When the band of the torsion of OH bonded to Si (mixed with the wag of NH2 bonded to N and Ru; one mode per cell) at the reacting site after the step O-Ru(EtCp)* + N2H4 → O-Ru(NHNH2)* + EtCpH (earlier: Ru(EtCp)(dmpd) binds at O-H and loses dmpd as Hdmpd; dmpd = 2,4-dimethylpentadienyl) on α-cristobalite SiO2(101) with 4.9 single silanols per nm² (1.6 nm² cell) is calculated with r²SCAN+rVV10 (remark: not checked against measurements; the product may have lower forms), the infrared intensity (per cell, field normal to the surface) is 4.1 km/mol.